According to r2SCAN with spin–orbit coupling + Boltzmann transport with a constant mean free path, Heusler CuAuZn2 (Fm-3m) (r2SCAN structure) (remark: the same calculation in r2SCAN missed its lab check; the lattice has imaginary phonons at 295 K in one or more functionals) has an apparent carrier concentration from the magnitude of the mean Hall coefficient at 295 K of 12.5 ×10²² cm⁻³ and a Hall-effect mobility at 295 K per nm of carrier mean free path of 0.607 cm² V⁻¹ s⁻¹. According to r2SCAN with spin–orbit coupling + Boltzmann transport with a constant mean free path, LaB$_6$ (lanthanum hexaboride) (Pm$\bar{3}$m) (r2SCAN lattice parameters and atomic positions) (remark: the same calculation in r2SCAN missed its lab check) has an apparent carrier concentration from the magnitude of the mean Hall coefficient at 295 K of 4.21 ×10²² cm⁻³ and a Hall-effect mobility at 295 K per nm of carrier mean free path of 0.899 cm² V⁻¹ s⁻¹. At the PBEsol + Boltzmann transport with a constant mean free path level, SrNi12B6 (R-3m) (r2SCAN structure) (remark: the same calculation in r2SCAN missed its lab check) shows an apparent carrier concentration from the magnitude of the mean Hall coefficient at 295 K of 6.35 ×10²² cm⁻³ and a Hall-effect mobility at 295 K per nm of carrier mean free path of 0.691 cm² V⁻¹ s⁻¹. According to r2SCAN with spin–orbit coupling + Boltzmann transport with a constant mean free path, LuPd$_2$Si (Pnma) (r²SCAN geometry, cell setting with c < b < a) (remark: the same calculation in r2SCAN missed its lab check; so anisotropic that a polycrystal's value can lie far from the mean) has an apparent carrier concentration from the magnitude of the mean Hall coefficient at 295 K of 1.31 ×10²² cm⁻³ and a Hall-effect mobility at 295 K per nm of carrier mean free path of 1.62 cm² V⁻¹ s⁻¹. At the r2SCAN with spin–orbit coupling + Boltzmann transport with a constant mean free path level, SnNbS2 (P63/mmc) (r2SCAN structure) (remark: the same calculation in r2SCAN missed its lab check; the mean Hall coefficient's sign depends on the scattering that is assumed; so anisotropic that a polycrystal's value can lie far from the mean) shows an apparent carrier concentration from the magnitude of the mean Hall coefficient at 295 K of 1.45 ×10²² cm⁻³ and a Hall-effect mobility at 295 K per nm of carrier mean free path of 1.82 cm² V⁻¹ s⁻¹. At the r2SCAN + Boltzmann transport with a constant mean free path level, ZrSi2-type Ge$_2$Lu (r²SCAN geometry, c < a < b setting) (remark: this method missed its lab check; so anisotropic that a polycrystal's value can lie far from the mean) shows an apparent carrier concentration from the magnitude of the mean Hall coefficient at 295 K of 2.13 ×10²² cm⁻³ and a Hall-effect mobility at 295 K per nm of carrier mean free path of 2.27 cm² V⁻¹ s⁻¹. At the HSE06 + Boltzmann transport with a constant mean free path level, Cu5Sn2S7 (C2) (r2SCAN structure, axes b < c < a) (remark: the same calculation in r2SCAN missed its lab check) shows an apparent carrier concentration from the magnitude of the mean Hall coefficient at 295 K of 0.495 ×10²² cm⁻³ and a Hall-effect mobility at 295 K per nm of carrier mean free path of 3.43 cm² V⁻¹ s⁻¹. At the r2SCAN with spin–orbit coupling + Boltzmann transport with a constant mean free path level, MgZn2-type Re$_2$Y (r2SCAN lattice parameters and atomic positions) (remark: the same calculation in r2SCAN missed its lab check; the mean Hall coefficient's sign depends on the scattering that is assumed) shows an apparent carrier concentration from the magnitude of the mean Hall coefficient at 295 K of 14.4 ×10²² cm⁻³ and a Hall-effect mobility at 295 K per nm of carrier mean free path of 0.288 cm² V⁻¹ s⁻¹. According to LAK + Boltzmann transport with a constant mean free path, YPdPb (P-62m) (r2SCAN structure) (remark: the same calculation in r2SCAN missed its lab check; so anisotropic that a polycrystal's value can lie far from the mean) has an apparent carrier concentration from the magnitude of the mean Hall coefficient at 295 K of 0.668 ×10²² cm⁻³ and a Hall-effect mobility at 295 K per nm of carrier mean free path of 3.53 cm² V⁻¹ s⁻¹. According to HSE06 + Boltzmann transport with a constant mean free path, C14 Be$_2$W (P6$_3$/mmc) (r2SCAN lattice parameters and atomic positions) (remark: the same calculation in r2SCAN missed its lab check; the mean Hall coefficient's sign depends on the scattering that is assumed) has an apparent carrier concentration from the magnitude of the mean Hall coefficient at 295 K of 1.10 ×10²² cm⁻³ and a Hall-effect mobility at 295 K per nm of carrier mean free path of 2.85 cm² V⁻¹ s⁻¹. At the r2SCAN with spin–orbit coupling + Boltzmann transport with a constant mean free path level, PSb$_3$Zr$_5$ (P6$_3$/mcm) (r2SCAN lattice parameters and atomic positions) (remark: the same calculation in r2SCAN missed its lab check) shows an apparent carrier concentration from the magnitude of the mean Hall coefficient at 295 K of 1.01 ×10²² cm⁻³ and a Hall-effect mobility at 295 K per nm of carrier mean free path of 2.97 cm² V⁻¹ s⁻¹. At the PBEsol + Boltzmann transport with a constant mean free path level, IrNbSi (Pnma) (r2SCAN-optimized geometry with lattice parameters b < a < c) (remark: the same calculation in r2SCAN missed its lab check) shows an apparent carrier concentration from the magnitude of the mean Hall coefficient at 295 K of 2.31 ×10²² cm⁻³ and a Hall-effect mobility at 295 K per nm of carrier mean free path of 0.606 cm² V⁻¹ s⁻¹. At the HSE06 + Boltzmann transport with a constant mean free path level, Ni2In3 (P-3m1) (r2SCAN structure) (remark: the same calculation in r2SCAN missed its lab check) shows an apparent carrier concentration from the magnitude of the mean Hall coefficient at 295 K of 3.35 ×10²² cm⁻³ and a Hall-effect mobility at 295 K per nm of carrier mean free path of 1.37 cm² V⁻¹ s⁻¹. At the r2SCAN + Boltzmann transport with a constant mean free path level, Al$_2$Pd (Fm$\bar{3}$m) (r2SCAN lattice parameters and atomic positions) (remark: this method missed its lab check) shows an apparent carrier concentration from the magnitude of the mean Hall coefficient at 295 K of 11.7 ×10²² cm⁻³ and a Hall-effect mobility at 295 K per nm of carrier mean free path of 0.680 cm² V⁻¹ s⁻¹. According to r2SCAN + Boltzmann transport with a constant mean free path, AsIrLa (I4$_1$md) (r2SCAN lattice parameters and atomic positions) (remark: this method missed its lab check) has an apparent carrier concentration from the magnitude of the mean Hall coefficient at 295 K of 2.41 ×10²² cm⁻³ and a Hall-effect mobility at 295 K per nm of carrier mean free path of 1.19 cm² V⁻¹ s⁻¹. According to r2SCAN with spin–orbit coupling + Boltzmann transport with a constant mean free path, TaCoB2 (Pnma) (r2SCAN structure, axes b < a < c) (remark: the same calculation in r2SCAN missed its lab check) has an apparent carrier concentration from the magnitude of the mean Hall coefficient at 295 K of 1.56 ×10²² cm⁻³ and a Hall-effect mobility at 295 K per nm of carrier mean free path of 1.26 cm² V⁻¹ s⁻¹. At the PBEsol + Boltzmann transport with a constant mean free path level, Rh$_9$Si$_5$Y$_4$ (R$\bar{3}$m) (r2SCAN lattice parameters and atomic positions) (remark: the same calculation in r2SCAN missed its lab check; so anisotropic that a polycrystal's value can lie far from the mean) shows an apparent carrier concentration from the magnitude of the mean Hall coefficient at 295 K of 1.16 ×10²² cm⁻³ and a Hall-effect mobility at 295 K per nm of carrier mean free path of 2.76 cm² V⁻¹ s⁻¹. According to PBEsol + Boltzmann transport with a constant mean free path, Au (Fm-3m) (r2SCAN structure) (remark: the same calculation in r2SCAN missed its lab check) has an apparent carrier concentration from the magnitude of the mean Hall coefficient at 295 K of 9.50 ×10²² cm⁻³ and a Hall-effect mobility at 295 K per nm of carrier mean free path of 0.770 cm² V⁻¹ s⁻¹. At the r2SCAN with spin–orbit coupling + Boltzmann transport with a constant mean free path level, YTe3 (Cmcm) (r2SCAN structure, axes a < c < b) (remark: the same calculation in r2SCAN missed its lab check; without dispersion, so weakly bound layers or chains may lie too far apart; so anisotropic that a polycrystal's value can lie far from the mean; numerically unsure, as it hardly conducts in one direction) shows an apparent carrier concentration from the magnitude of the mean Hall coefficient at 295 K of 1.11 ×10²² cm⁻³. At the r2SCAN with spin–orbit coupling + Boltzmann transport with a constant mean free path level, RhSnZr (P$\bar{6}$2c) (r2SCAN lattice parameters and atomic positions) (remark: the same calculation in r2SCAN missed its lab check; so anisotropic that a polycrystal's value can lie far from the mean) shows an apparent carrier concentration from the magnitude of the mean Hall coefficient at 295 K of 0.508 ×10²² cm⁻³ and a Hall-effect mobility at 295 K per nm of carrier mean free path of 3.47 cm² V⁻¹ s⁻¹. According to LAK + Boltzmann transport with a constant mean free path, LaNiSi (I41md) (r2SCAN structure) (remark: the same calculation in r2SCAN missed its lab check) has an apparent carrier concentration from the magnitude of the mean Hall coefficient at 295 K of 3.31 ×10²² cm⁻³ and a Hall-effect mobility at 295 K per nm of carrier mean free path of 0.926 cm² V⁻¹ s⁻¹. At the PBEsol + Boltzmann transport with a constant mean free path level, CRh$_3$Sc (Pm$\bar{3}$m) (r2SCAN lattice parameters and atomic positions) (remark: the same calculation in r2SCAN missed its lab check; its Fermi surface is small, so slight doping could change this greatly) shows an apparent carrier concentration from the magnitude of the mean Hall coefficient at 295 K of 0.321 ×10²² cm⁻³ and a Hall-effect mobility at 295 K per nm of carrier mean free path of 1.23 cm² V⁻¹ s⁻¹. According to r2SCAN + Boltzmann transport with a constant mean free path, O$_4$PbPt$_2$ (P$\bar{1}$) (structure optimized with r2SCAN, axes chosen so that c > b > a) (remark: this method missed its lab check; the bands' parts of the mean Hall coefficient nearly cancel, so unequal scattering could change even its sign; so anisotropic that a polycrystal's value can lie far from the mean) has an apparent carrier concentration from the magnitude of the mean Hall coefficient at 295 K of 2.62 ×10²² cm⁻³ and a Hall-effect mobility at 295 K per nm of carrier mean free path of 0.836 cm² V⁻¹ s⁻¹. According to LAK + Boltzmann transport with a constant mean free path, Cu$_2$LuSi$_2$ (I4/mmm) (r2SCAN lattice parameters and atomic positions) (remark: the same calculation in r2SCAN missed its lab check) has an apparent carrier concentration from the magnitude of the mean Hall coefficient at 295 K of 3.32 ×10²² cm⁻³ and a Hall-effect mobility at 295 K per nm of carrier mean free path of 1.02 cm² V⁻¹ s⁻¹. At the PBEsol + Boltzmann transport with a constant mean free path level, Mg$_5$Ga$_2$ (pentamagnesium digallide) (Ibam) (r²SCAN geometry, c < a < b setting) (remark: the same calculation in r2SCAN missed its lab check; the mean Hall coefficient's sign depends on the scattering that is assumed) shows an apparent carrier concentration from the magnitude of the mean Hall coefficient at 295 K of 42.3 ×10²² cm⁻³ and a Hall-effect mobility at 295 K per nm of carrier mean free path of 0.102 cm² V⁻¹ s⁻¹. According to HSE06 + Boltzmann transport with a constant mean free path, Pd5Cu5B2 (F-43m) (r2SCAN structure) (remark: the same calculation in r2SCAN missed its lab check; may not be converged) has an apparent carrier concentration from the magnitude of the mean Hall coefficient at 295 K of 1.05 ×10²² cm⁻³ and a Hall-effect mobility at 295 K per nm of carrier mean free path of 2.43 cm² V⁻¹ s⁻¹. At the PBEsol + Boltzmann transport with a constant mean free path level, P$_7$Pd$_9$Zr$_5$ (Amm2) (geometry optimized at the r²SCAN level, axis convention a < c < b) (remark: the same calculation in r2SCAN missed its lab check) shows an apparent carrier concentration from the magnitude of the mean Hall coefficient at 295 K of 0.480 ×10²² cm⁻³ and a Hall-effect mobility at 295 K per nm of carrier mean free path of 2.31 cm² V⁻¹ s⁻¹. According to r2SCAN + Boltzmann transport with a constant mean free path, YZn$_3$ (Pnma) (r2SCAN-optimized geometry with lattice parameters b < a < c) (remark: this method missed its lab check) has an apparent carrier concentration from the magnitude of the mean Hall coefficient at 295 K of 1.89 ×10²² cm⁻³ and a Hall-effect mobility at 295 K per nm of carrier mean free path of 1.89 cm² V⁻¹ s⁻¹. At the HSE06 + Boltzmann transport with a constant mean free path level, Ir$_7$Sc$_4$Si$_6$ (Im$\bar{3}$m) (r2SCAN lattice parameters and atomic positions) (remark: the same calculation in r2SCAN missed its lab check; the mean Hall coefficient's sign depends on the scattering that is assumed) shows an apparent carrier concentration from the magnitude of the mean Hall coefficient at 295 K of 6.92 ×10²² cm⁻³ and a Hall-effect mobility at 295 K per nm of carrier mean free path of 0.355 cm² V⁻¹ s⁻¹. At the HSE06 + Boltzmann transport with a constant mean free path level, B$_2$MgNi$_3$ (P6$_4$22) (r2SCAN lattice parameters and atomic positions) (remark: the same calculation in r2SCAN missed its lab check; so anisotropic that a polycrystal's value can lie far from the mean) shows an apparent carrier concentration from the magnitude of the mean Hall coefficient at 295 K of 0.479 ×10²² cm⁻³ and a Hall-effect mobility at 295 K per nm of carrier mean free path of 2.78 cm² V⁻¹ s⁻¹. At the HSE06 + Boltzmann transport with a constant mean free path level, Ba (barium) (Cmcm) (geometry optimized at the r²SCAN level, axis convention a < c < b) (remark: the same calculation in r2SCAN missed its lab check; the structure isn't fully relaxed; the lattice has imaginary phonons at 295 K in one or more functionals) shows an apparent carrier concentration from the magnitude of the mean Hall coefficient at 295 K of 0.395 ×10²² cm⁻³ and a Hall-effect mobility at 295 K per nm of carrier mean free path of 4.30 cm² V⁻¹ s⁻¹. At the r2SCAN + Boltzmann transport with a constant mean free path level, CsCu$_4$S$_3$ (P4/mmm) (r2SCAN lattice parameters and atomic positions) (remark: this method missed its lab check; so anisotropic that a polycrystal's value can lie far from the mean) shows an apparent carrier concentration from the magnitude of the mean Hall coefficient at 295 K of 1.15 ×10²² cm⁻³ and a Hall-effect mobility at 295 K per nm of carrier mean free path of 1.77 cm² V⁻¹ s⁻¹.